Calculations on the reaction H2* → 2 H* on Si-terminated C54-TiSi2(111) precovered with 8.8 Si per nm² (simulation cell of 1.36 nm² in the surface plane) with RPBE//rev-vdW-DF2 (remark: DFT didn't follow the whole path) yield an energy barrier for the surface reaction from the adsorbed initial state of 1.00 eV, an E_a,rev (from separately adsorbed products) of 1.27 eV and a transition-state energy relative to the gas-phase reactant of 1.02 eV.

Calculations on BI⁻ formation by electron attachment to gas-phase BFI with loss of a neutral fluorine atom with B2GP-PLYP-D3(BJ)//ωB97X-D3(BJ) (remark: not checked against measurements) yield a reaction threshold energy from thermochemistry at 0 K of 5.14 eV.

Calculations on the surface reaction CH2CHC(O)CHCHCHC(ads) + O(ads) → CH2CHC(O)CHCCHC(ads) + OH(ads) on Ni(111) with optB88-vdW//rev-vdW-DF2 (remark: the same calculation in rev-vdW-DF2 missed its lab check; close to its periodic image, so may depend on the cell's size) yield an activation energy relative to the separately adsorbed reactants of 1.55 eV.

Calculations on the homogeneous gas reaction in which SiH2I2 and Al(CH3)3 swap ligands to yield SiHI2CH3 and AlH(CH3)2 with ωB97M-V//ωB97X-D3(BJ) (remark: not checked against measurements) yield a 298 K reaction enthalpy of -13.2 kJ/mol, a free enthalpy of reaction Δ_rG at 100 °C and 1 bar of -15.5 kJ/mol, a free enthalpy of reaction Δ_rG at 200 °C and 1 bar of -16.5 kJ/mol, a free enthalpy of reaction Δ_rG at 300 °C and 1 bar of -17.6 kJ/mol and a free enthalpy of reaction Δ_rG at 400 °C and 1 bar of -18.7 kJ/mol.

Calculations on an O atom (bonded to 3 Ga at 1.85 to 1.93 Å) in am-Ga2O3 (quenched structure 2, no defects) with HSE06 on r²SCAN geometries (remark: such values missed their lab check; a learned potential made the glass) yield a ¹⁷O QCC (C_Q) of 5.28 MHz.

With r²SCAN+rVV10, we obtain for SiH2(NEt2)2 adsorbed on 4H-SiC(0001), with one OH on each top Si atom (coverage 0.56 per nm², intact) (remark: an idealized termination) a surface distortion energy of 0.01 eV, a deformation energy of the adsorbate of 0.07 eV, an interaction energy between the distorted adsorbate and distorted surface of -0.74 eV and a nonlocal dispersion component of E_ads of -0.54 eV.

With LAK ΔSCF on r²SCAN geometries, we obtain for an O atom (bonded to 1 Ti at 1.81 Å and 1 Hf at 1.97 Å with an angle of 122°; 2.5 Å from the defect's centre; 1.9 Å into the monoclinic HfO2(010) from the electrode's outer plane) at interstitial F (2.6 Å into the monoclinic HfO2(010) from the electrode's outer plane) in a stack of MIM structure with a monoclinic HfO2(010) dielectric, TiN(001) electrodes and 3.7 × 10¹⁴ cm⁻² of excess O (remark: atoms' shifts narrowly missed their lab check; one small model of the interface; includes a wider rearrangement of the stack; the shift's zero is unsure by a few tenths of an eV) a BE(O 1s) − mean BE(O 1s in defect-free monoclinic HfO2(010), 3–5.5 Å from the metal) of -1.04 eV.

With DFT (r2SCAN), we obtain for a titanium dopant on a magnesium site in MgO (in the q = +2 charge state) an average Bader charge of 6 O atoms 2.0 Å from the defect center of -1.52 e and an average Bader charge of 9 Mg atoms 3.0 Å from the defect center of 1.67 e.

With DD-PBE0 on HSE06 geometries, we obtain for the yttrium interstitial in Si (charge +2, spin 1/2, about C3v symmetry, nucleus: Si with 4 Si at 2.34 to 2.36 Å, 4.58 Å from the atom with the most spin, mean of 3 alike) an atomic spin population (Voronoi partitioning) of 0.006 electrons.

With LAK, we obtain for MoAl5 (space group P6322, No. 182) (after r2SCAN structural relaxation) a product of bulk resistivity and electron mean free path for current along a, with constant mean free path of 23.7 ×10⁻¹⁶ Ω m², a ρ₀λ product along c (constant mean free path approximation) of 28.7 ×10⁻¹⁶ Ω m² and a ρ_0λ from the directionally averaged conductivity in the constant-mean-free-path approximation of 25.2 ×10⁻¹⁶ Ω m².

With rev-vdW-DF2//r²SCAN+rVV10, we obtain for the reaction TiCl4 → TiCl4* (between the inhibitors) at a full inhibitor layer of bis(dimethylamino)dimethylsilane (bound by SiMe2(NMe2)2 → SiC6H17N2* + ½ H2; 1.9 per nm²) on Ru(0001) (clean surface) (lateral cell area: 1.57 nm²) (remark: not checked against measurements; other bonds change too; the inhibitors move aside, over an unknown barrier) a reaction energy with the products still adsorbed, referenced to the separated reactants of -1.88 eV.

With ωB97M-V/C-PCM//B3LYP-D4, we obtain for the cleavage of the Hf–O bond by NH3 in water for the Hf(OH)3-OHf(OH)3 cluster model of HfO2 (3 additional explicit water molecules, 1 M etchant, pathway in which the metal first binds the incoming group) (remark: this method missed its lab check; the metal has fewer neighbors than in many solids, so may react far more easily than its film; the metal may hold too few waters; ωB97M-V's barriers on metals are below measured ones; forms with a further bridge, which can be much lower, were left out) a Gibbs free energy of activation ΔG‡ at 25 °C for the greatest climb from the reactants or any previously reached minimum of 79.0 kJ/mol and a common logarithm of the transition-state theory (TST) rate per bond per second in 1 molar etchant at 25 °C of -1.0.

Calculations on the aqueous reaction Si(NH2)F2-NHSiH3 + HF + H3O⁺ (Si–N cleavage, silicon nitride cluster model) (3 extra explicit H2O, [preassociated etchant] = 1 M, associative mechanism) with ωB97M-V/SMD//B3LYP-D4 (remark: this method missed its lab check; the change with temperature is unreliable; probably overstates the barrier, as another protonated group would leave first; ωB97M-V's Si-N barriers are far below those from measured etch rates) yield a Gibbs free energy barrier at 80 °C (largest rise from the reactants or any preceding minimum, including off-path minima) of 50.0 kJ/mol and a log10 of the reaction rate per bond in 1/s from the Eyring equation at 80 °C with the preassociated etchant complex at 1 M of 5.5.

With DFT (r2SCAN), we obtain for an O atom (bonded to 2 Ga and 1 Zn; 3.45 Å from the defect) at an O vacancy (charge +2; the missing O was bonded to 1 In and 2 Ga; nearest metals Ga at 1.9 Å, Ga at 2.2 Å, In at 2.3 Å, Zn at 2.8 Å and Zn at 2.9 Å) in am-InGaZnO4 (remark: such values missed their lab check; a learned potential made the glass) a ¹⁷O QCC (C_Q) of 4.40 MHz and an EFG asymmetry parameter η of 0.34.

Measurements on Pt (Fm-3m) find a = 3.92 Å (cubic). Calculations on Pt (space group Fm-3m, No. 225) with DFT (r2SCAN) (remark: a lower, probably false magnetic state was set aside) yield a lattice constant a of 3.940 Å.

Calculations on an O atom (in CHO2; bonded to H and C) of reacted HCOOH (split into CHO2 (on Rh) and H (on Rh)) on bare Rh(111) slab (coverage = 1.01/nm2) with r²SCAN ΔSCF on r²SCAN+rVV10 geometries (remark: other products may be lower) yield an E_B(O 1s) (E_F = 0, calibrated to one experimental line) of 532.84 eV.

With hybrid DFT (HSE06), we obtain for delta-Ni2Al3 (after r2SCAN structural relaxation) a Fermi velocity averaged over the Fermi surface of 10.1 ×10⁵ m/s.

Calculations on Ti(N(CH3)2)3(NH2)Cp adsorbed on N/Ti-terminated TiN(100) with rev-vdW-DF2 (remark: some starts fell apart, so it may be short-lived) yield a d_min(N–Ti), adsorbate N to surface Ti of 2.14 Å, a d_min(H–Ti), adsorbate H to surface Ti of 2.13 Å, a r_max(Ti–N), adsorbate-internal bonds of 2.37 Å, a r_max(C–N), adsorbate-internal bonds of 1.48 Å, a r_max(Ti–C), adsorbate-internal bonds of 2.45 Å and a longest C–C bond in the adsorbed species of 1.42 Å.

Calculations on the surface reaction CH3C(O)2CHC(CH3)O(ads) + O(ads) → CH3C(O)2CHC(CH2)O(ads) + OH(ads) on Mo(110) with RPBE//rev-vdW-DF2 (remark: not checked against measurements) yield a ΔE of reaction with adsorbates at infinite separation of 0.67 eV.

Calculations on H/Si0.5Ge0.5(100)-(2×1) (one H per dimer atom) + 3.3 O(ads) per nm² (lateral cell area of 1.23 nm²) with HSE06//r²SCAN+rVV10 (remark: a rebuilt layer, which a real surface needn't reach; one random arrangement of the alloy; r2SCAN+rVV10 missed its lab check on level shifts) yield a surface-modification-induced change in vacuum level relative to the electrostatic potential at the slab center of 0.08 eV.

Calculations on the carbon interstitial in AlN (total spin moment of 1 μB in the -1 charge state and 0 μB in the -2 charge state, with a metastable structure in the -2 charge state) with DD-r²SCAN yield a total mass-weighted distortion ΔQ (-1/-2) of 2.21 amu^½ Å and a largest atomic displacement between the -1 and -2 charge states of 0.29 Å.

With HSE06 on r²SCAN geometries, we obtain for an O atom (bonded to 1 In and 2 Ga; 2.60 Å from the defect) at an O vacancy (charge 0; the missing O was bonded to 1 In and 2 Ga; nearest metals Ga at 1.4 Å, Ga at 1.7 Å, In at 2.3 Å, Ga at 3.5 Å and Zn at 3.6 Å) in amorphous In-Ga-Zn oxide (In:Ga:Zn = 2:3:1) (remark: such values missed their lab check; a learned potential made the glass) a ¹⁷O QCC (C_Q) of 5.87 MHz.

Calculations on the reaction O-H* + InMe3 → O-InMe2* + CH4 (InMe3 = trimethylindium) on amorphous SiO2 with 4.1×10¹⁴ OH/cm² (lateral cell area: 1.45 nm²) with rev-vdW-DF2//r²SCAN+rVV10 (remark: not checked against measurements; one patch of a glass that a learned potential made; the slab has a lower form) yield a reaction energy with the products still adsorbed, referenced to the separated reactants of -1.94 eV, a reaction energy from the separated reactants to the separated products of -1.82 eV and a byproduct desorption energy, E_des of 0.12 eV.

Calculations on electron-impact ion-pair formation from gas-phase RuH2Cl2 giving RuHCl2⁺ and H⁻ with B2GP-PLYP-D3(BJ)//ωB97X-D3(BJ) (remark: not checked against measurements) yield a reaction threshold energy from thermochemistry at 0 K of 11.46 eV.

Calculations on the gas-phase reaction ZnH(iBu) → ZnH2 + Me2C=CH2 with r²SCAN-D4//PBE0-D3(BJ) (remark: not checked against measurements) yield a ΔH_298K for the reaction of 90.9 kJ/mol.

With a collision-limit estimate on ωB97M(2)//PBE0-D3(BJ), we obtain for the gas-phase reaction GaH2(NH2) → GaH(NH2) + H (remark: not checked against measurements) an upper limit of log10 k∞ (k∞ in s⁻¹) at 200 °C of -20.9, an upper limit of log10 k∞ (k∞ in s⁻¹) at 300 °C of -14.2 and an upper limit of log10 k∞ (k∞ in s⁻¹) at 400 °C of -9.6.

Calculations on a 3-atom Rh cluster on Ir(111) (lowest form found, unreacted with the surface) with DFT (PBEsol) (remark: the same calculation in r2SCAN+rVV10 missed its lab check) yield an energy gain per atom on clustering of isolated adatoms (positive if clustering is favorable) of 0.42 eV, a single-atom removal energy, referenced to an isolated adatom on the surface of 0.78 eV, a ΔE per atom relative to bulk metal of 0.98 eV and an energy released per atom on forming the adsorbed cluster from free gas-phase atoms (positive if exothermic) of 5.69 eV.

Calculations on an O atom (bonded to 2 Ga and 1 Zn at 1.84 to 2.01 Å) (the higher in coupling of 2 such) in amorphous oxide with a metal composition of In:Ga:Zn = 1:3:2 (quenched structure 2, no defects) with r²SCAN with semicore states (remark: such values missed their lab check; a learned potential made the glass) yield a ¹⁷O QCC (C_Q) of 5.04 MHz.

Calculations on a Si atom (bonded to 3 O at 1.71 to 1.84 Å; 0.0 Å from the defect's centre; 4.7 Å into the amorphous SiO2 from the interface at the Si face (0001) of 4H-SiC) at a Si dangling bond (backed by three O) (charge -1; 4.7 Å into the amorphous SiO2 from the interface at the Si face (0001) of 4H-SiC) in a stack of SiO2/4H-SiC stack with (0001) and (000-1) interfaces with PBEsol ΔSCF on HSE06 geometries (remark: atoms' shifts narrowly missed their lab check; one small model of the interface; the frozen core made Si's shifts 12% too large in test molecules) yield a Si 2p core-level shift relative to the same atom in the defect-free structure of -2.74 eV, an initial-state component of the Si 2p CLS vs. the same atom in the defect-free cell of -2.39 eV and a final-state component of the Si 2p CLS vs. the same atom in the defect-free cell of -0.35 eV.

With hybrid DFT (HSE06), we obtain for migration of the C(O)–V(O) pair in cubic Sc2O3 (path: the lowest for long-range travel, charge 0) (remark: a rival form or path lies close; not checked against measurements) a migration volume (positive if pressure raises the barrier) of 12.1 Å^3, a minimum ∂E_m/∂ε_biax over orientations, (001) plane, tensile strain positive of -259 meV/%, a strain derivative of the migration barrier for biaxial strain in the (001) plane (tensile positive), maximum over orientations of -100 meV/%, a minimum strain derivative of the migration barrier over orientations, uniaxial stress along [110] (tensile strain positive) of -142 meV/% and a highest change in migration barrier per unit tensile strain over all orientations, uniaxial stress along [110] of -13 meV/%.

Calculations on Mo_Si-V_Si pair in Mo5Si3 (space group I4/mcm, No. 140) with DFT (r2SCAN) (remark: not checked against measurements) yield a binding energy (energy released on pairing) for Si vacancy and Mo on Si's site of 0.06 eV.

Calculations on Li2AgAl (space group F-43m, No. 216) with RPBE (remark: not checked against measurements) yield a ρλ at constant λ of 9.21 ×10⁻¹⁶ Ω m².